Simulation summary

Formula  Symmetry  Functional  Result
HfTa(AsO₄)₃  R3c  r2SCAN  electric field gradient (EFG) V_zz at hafnium nuclei 5.32 ×10²¹ V/m²; Hf-site field-gradient asymmetry parameter 0.00; Hf quadrupolar coupling constant C_Q (absolute value) 434 MHz; highest Hf NQR frequency 92.9 MHz; electric field gradient (EFG) V_zz at tantalum nuclei -0.45 ×10²¹ V/m²; Ta-site field-gradient asymmetry parameter 0.00
orthorhombic inverse perovskite Sr₃SiO  -  r2SCAN+rVV10  electron effective mass 0.24 m_e